First-principles data

formula & space group & theory & remark & harmonic average of the effective mass of holes over crystal directions [m_e] \\
\hline
rhombohedral LiScSn2O6 & #146 & r2SCAN & doubtful & 3.653 \\